Simulation summary

We ran r2SCAN+rVV10 on (Ba, Nb) co-doped monoclinic Hf₀.₅Zr₀.₅O₂ (P21/c) with 6.25% Ba and 12.5% Nb on the cation sites (fully relaxed, single Hf₁₃Zr₁₃Nb₄Ba₂O₆₄ SQS) (remark: the monoclinic phase is strongly distorted) and found that its mean Bader charge of Nb is 2.87 e, its mean Bader charge of Hf is 2.72 e, its mean Bader charge of Zr is 2.68 e, its mean Bader charge of Ba is 1.55 e and its mean Bader charge of O is -1.32 e.